Computed values

Within r2SCAN, Sn4Al2La3 (space group C2/m) is found to have a La 5d contribution to N(E_F) in states per eV per La atom of 0.64, a La 4f contribution to N(E_F) in states per eV per La atom of 0.13, an Al 3p contribution to N(E_F) in states per eV per Al atom of 0.23, a Sn 5s contribution to N(E_F) in states per eV per Sn atom of 0.067 and a Sn 5p contribution to N(E_F) in states per eV per Sn atom of 0.26.
SnPtGe (space group F-43m) was studied in r2SCAN, where its Pt 5d contribution to N(E_F) in states per eV per Pt atom equals 0.23, its Sn 5s contribution to N(E_F) in states per eV per Sn atom equals 0.12, its Sn 5p contribution to N(E_F) in states per eV per Sn atom equals 0.23, its Ge 4s contribution to N(E_F) in states per eV per Ge atom equals 0.094 and its Ge 4p contribution to N(E_F) in states per eV per Ge atom equals 0.26.
PdSe2S2 (space group P-1) was studied in r2SCAN, where its Pd 4d contribution to N(E_F) in states per eV per Pd atom equals 0.49, its Se 4p contribution to N(E_F) in states per eV per Se atom equals 0.39 and its S 3p contribution to N(E_F) in states per eV per S atom equals 0.43.
Within r2SCAN, MgZn5 (space group P6/mmm) is found to have a Zn 3d contribution to N(E_F) in states per eV per Zn atom of 0.008.
Er3Ni19B10 (space group C2/m) was studied in r2SCAN, where its Er 5d contribution to N(E_F) in states per eV per Er atom equals 0.30, its Ni 3d contribution to N(E_F) in states per eV per Ni atom equals 0.60 and its B 2p contribution to N(E_F) in states per eV per B atom equals 0.28.
Zn16Ta (space group Cmcm) was studied in r2SCAN, where its Ta 5d contribution to N(E_F) in states per eV per Ta atom equals 0.85 and its Zn 3d contribution to N(E_F) in states per eV per Zn atom equals 0.006.
Within r2SCAN+rVV10, UTlK2Te4 (space group P2/m) is found to have a Tl 6s contribution to N(E_F) in states per eV per Tl atom of 0.77, a Tl 6p contribution to N(E_F) in states per eV per Tl atom of 0.018, a U 6d contribution to N(E_F) in states per eV per U atom of 0.31, a U 5f contribution to N(E_F) in states per eV per U atom of 0.85, a Te 5s contribution to N(E_F) in states per eV per Te atom of 0.005 and a Te 5p contribution to N(E_F) in states per eV per Te atom of 0.47.
Sc4Si2N (space group I4/mmm) was studied in r2SCAN, where its Sc 3d contribution to N(E_F) in states per eV per Sc atom equals 1.11, its Si 3p contribution to N(E_F) in states per eV per Si atom equals 0.13 and its N 2p contribution to N(E_F) in states per eV per N atom equals 0.056.
Within r2SCAN, C15 Pt2La is found to have a La 5d contribution to N(E_F) in states per eV per La atom of 0.30, a La 4f contribution to N(E_F) in states per eV per La atom of 0.058 and a Pt 5d contribution to N(E_F) in states per eV per Pt atom of 0.13.
Within r2SCAN, SnAg (space group P63/mmc) is found to have an Ag 4d contribution to N(E_F) in states per eV per Ag atom of 0.060, a Sn 5s contribution to N(E_F) in states per eV per Sn atom of 0.080 and a Sn 5p contribution to N(E_F) in states per eV per Sn atom of 0.50.
Rh3Ce3Si2 (space group Pnma) was studied in r2SCAN, where its Ce 5d contribution to N(E_F) in states per eV per Ce atom equals 0.60, its Ce 4f contribution to N(E_F) in states per eV per Ce atom equals 1.58, its Rh 4d contribution to N(E_F) in states per eV per Rh atom equals 0.30 and its Si 3p contribution to N(E_F) in states per eV per Si atom equals 0.29.
Within r2SCAN, Ni7Tm3B2 (space group P63/mmc) is found to have a Tm 5d contribution to N(E_F) in states per eV per Tm atom of 0.41, a Ni 3d contribution to N(E_F) in states per eV per Ni atom of 0.40 and a B 2p contribution to N(E_F) in states per eV per B atom of 0.29.
Zr2Mg2Y3 (space group Cmmm) was studied in r2SCAN, where its Y 4d contribution to N(E_F) in states per eV per Y atom equals 0.85 and its Zr 4d contribution to N(E_F) in states per eV per Zr atom equals 0.80.
ZnCoZr2 (space group P4/mmm) was studied in r2SCAN, where its Zr 4d contribution to N(E_F) in states per eV per Zr atom equals 0.70, its Co 3d contribution to N(E_F) in states per eV per Co atom equals 0.17 and its Zn 3d contribution to N(E_F) in states per eV per Zn atom equals 0.010.
Cu4Pt4Ni5 (space group I4/m) was studied in r2SCAN, where its Ni 3d contribution to N(E_F) in states per eV per Ni atom equals 1.49, its Pt 5d contribution to N(E_F) in states per eV per Pt atom equals 0.53 and its Cu 3d contribution to N(E_F) in states per eV per Cu atom equals 0.18.
Ga3ZnCu6 (space group P21/m) was studied in r2SCAN, where its Cu 3d contribution to N(E_F) in states per eV per Cu atom equals 0.094, its Zn 3d contribution to N(E_F) in states per eV per Zn atom equals 0.008, its Ga 4s contribution to N(E_F) in states per eV per Ga atom equals 0.078 and its Ga 4p contribution to N(E_F) in states per eV per Ga atom equals 0.34.
AuZr2C (space group Cmcm) was studied in r2SCAN, where its Zr 4d contribution to N(E_F) in states per eV per Zr atom equals 0.88, its Au 5d contribution to N(E_F) in states per eV per Au atom equals 0.091 and its C 2p contribution to N(E_F) in states per eV per C atom equals 0.13.
Within r2SCAN, Pd8RhV2 (space group C2/m) is found to have a V 3d contribution to N(E_F) in states per eV per V atom of 1.16, a Rh 4d contribution to N(E_F) in states per eV per Rh atom of 1.44 and a Pd 4d contribution to N(E_F) in states per eV per Pd atom of 0.46.
Y3NiB7 (space group Cmcm) was studied in r2SCAN, where its Y 4d contribution to N(E_F) in states per eV per Y atom equals 0.52, its Ni 3d contribution to N(E_F) in states per eV per Ni atom equals 0.72 and its B 2p contribution to N(E_F) in states per eV per B atom equals 0.18.
TiNbMoAl (space group F-43m) was studied in r2SCAN, where its Ti 3d contribution to N(E_F) in states per eV per Ti atom equals 0.12, its Nb 4d contribution to N(E_F) in states per eV per Nb atom equals 0.28, its Mo 4d contribution to N(E_F) in states per eV per Mo atom equals 0.067 and its Al 3p contribution to N(E_F) in states per eV per Al atom equals 0.026.
Within r2SCAN, SrCo4Si6 (space group I-42m) is found to have a Sr 4d contribution to N(E_F) in states per eV per Sr atom of 0.15, a Co 3d contribution to N(E_F) in states per eV per Co atom of 0.63 and a Si 3p contribution to N(E_F) in states per eV per Si atom of 0.18.
RhCaO3 (space group P21/m) was studied in r2SCAN, where its Ca 3d contribution to N(E_F) in states per eV per Ca atom equals 0.016, its Rh 4d contribution to N(E_F) in states per eV per Rh atom equals 0.54 and its O 2p contribution to N(E_F) in states per eV per O atom equals 0.14.
Within r2SCAN, SnGaCuNiLa (space group P4/nmm) is found to have a La 5d contribution to N(E_F) in states per eV per La atom of 0.71, a La 4f contribution to N(E_F) in states per eV per La atom of 0.077, a Ni 3d contribution to N(E_F) in states per eV per Ni atom of 0.53, a Cu 3d contribution to N(E_F) in states per eV per Cu atom of 0.075, a Ga 4s contribution to N(E_F) in states per eV per Ga atom of 0.031 and a Ga 4p contribution to N(E_F) in states per eV per Ga atom of 0.54.
AlRuTi (space group Cmcm) was studied in r2SCAN, where its Ti 3d contribution to N(E_F) in states per eV per Ti atom equals 1.07, its Ru 4d contribution to N(E_F) in states per eV per Ru atom equals 0.35 and its Al 3p contribution to N(E_F) in states per eV per Al atom equals 0.18.